Calculated properties

r2SCAN+U gives VO2 (C2/m, No. 12) an average electron effective mass of 2.90 mₑ.
DFT-r2SCAN gives Pt4Ag3 (Cm, No. 8) a spectral width of the hyperbolic regime of 0.00 eV and a mean ε2 over 800–2500 nm (interband only, no Drude term) of 68.
DFT-r2SCAN gives CePuMn2As2O2 (P4mm, No. 99) a μ_Ce of -0.87 μB and a μ_Pu of 4.34 μB.
DFT-r2SCAN predicts that SrLaPd (C2/m, No. 12) has a heat of formation of -0.48 eV/atom.
DFT-r2SCAN gives CaPdF5 (C2/c) an electron effective mass along b of 1.4 mₑ, an electron effective mass at 7° from the normal to the bc plane of 5.4 mₑ and a m_e* at 7° from c of 9.2 mₑ.
DFT-r2SCAN predicts that Y5Co2Sb (Fmmm, No. 69) has an electronic DOS at the Fermi energy of 0.51 per eV per atom.
r2SCAN+rVV10 shifted to the HSE06 gap gives BaGe2S5 (Fd-3m, No. 227) a long-wavelength refractive index of 2.24, an ε_inf of 5.00, a refractive index at a wavelength of 589 nm of 2.33, an Abbe no. of 18, a direct-transition absorption onset at α = 1 × 10⁴ cm⁻¹ of 3.58 eV and a calculated absorption onset relative to the band gap of 0.22 eV.
r2SCAN+U gives Li2UF5 (Pmmn, No. 59) a net magnetization of 0.00 μB/atom.
DFT-r2SCAN gives Hf2CoP (P21/m, No. 11) a Fermi-level DOS including spin-orbit effects of 0.60 per eV per atom and a cohesive energy per atom with spin-orbit coupling (SOC) of 5.94 eV/atom.
DFT-r2SCAN gives Li7SbO6 (P1, No. 1) a heat of formation of -2.02 eV/atom.
DFT-r2SCAN gives AgIn5 (Cmmm) an absorptive part of the interband relative permittivity at 0.5 eV of 74, an absorptive part of the interband relative permittivity at 0.75 eV of 98, an absorptive part of the interband relative permittivity at 1 eV of 59, an absorptive part of the interband relative permittivity at 1.25 eV of 43, an absorptive part of the interband relative permittivity at 1.5 eV of 34 and an absorptive part of the interband relative permittivity at 2 eV of 14.
DFT-r2SCAN predicts that La2Pd6SiB (R-3m, No. 166) has an ε_1 at 633 nm of 1.6 and an imaginary dielectric function ε_2(633 nm) of 16.
r2SCAN+U predicts that scheelite-type TbCrO4 (remark: 4f levels left out) has an E_above_hull of 10 meV per atom, a density of 6.43 g/cm3 and a net moment of the non-4f electrons of 0.00 μB per formula unit.
r2SCAN+rVV10 gives CsNiPaTe3 (P21/m) a ρ × λ (worst axis) of 892 ×10⁻¹⁶ Ω m² and a current spin polarisation P of -54 %.
DFT-r2SCAN gives LiPu2S3 (Immm, No. 71) a heat of formation of -2.00 eV/atom.
DFT-r2SCAN predicts that Sc4CoCu2Ga (R-3m, No. 166) has a calculated energy band gap of 0.00 eV.